Calculations on orthorhombic Tl2ICl (Amm2) with TASK yield a theoretical minimum vertical band gap of 3.303 eV.

With DFT (PBEsol), we obtain for ZrRhCo4 (F-43m) a wavenumber of the lowest-lying optical phonon at the Brillouin zone centre (negative if imaginary) of 136.3 cm⁻¹.

Calculations on stannite-type Cu2CdSiTe4 with PET-OMAD-S (machine-learned potential) (remark: without LO-TO splitting) yield a highest Γ-point phonon frequency of 346 cm⁻¹.

With DFT (PBEsol), we obtain for monoclinic yttrium lutetium oxide Y3LuO8 (Cm) a relative permittivity εr (electronic contribution, averaged over directions) of 4.259 and a long-wavelength refractive index n∞ averaged over polarisation directions of 2.064.

With DFT (PBEsol), we obtain for TaNiAl (P-6m2) a bulk modulus B of 187 GPa.

Calculations on rhombohedral GaGeSb (R-3m) with DFT (PBEsol) yield an E_f of 0.00 eV/atom.

With AM05, we obtain for cubic Os3Al intermetallic (Fm-3m) a density of electronic states g(E) within roughly 0.2 eV on either side of the Fermi level of 1.039 states/eV per atom and an average electron speed at the Fermi level of 2.624 10⁵ m/s.

Calculations on cubic Mg2GeSe4 (Fd-3m) with DFT (PBEsol) yield an E_f of -0.72 eV/atom.

Calculations on rhombohedral lanthanum rhodium germanide La2Rh3Ge (R-3m) (-3% equibiaxial strain in (0001)) with DFT (PBEsol) (remark: without LO-TO splitting) yield a highest Γ-point phonon frequency of 277 cm⁻¹.

With optB88-vdW, we obtain for MnZrO3 (R-3) a theoretical Eg of 2.03 eV.

Calculations on hexagonal SnCdSeTe (P63mc) with rVV10 yield a wavenumber of the lowest-lying optical phonon at the Brillouin zone centre (negative if imaginary) of 12.04 cm⁻¹.

Calculations on hexagonal LaIrAl intermetallic (P-62m) with r2SCAN meta-GGA yield an E_f of -0.86 eV/atom.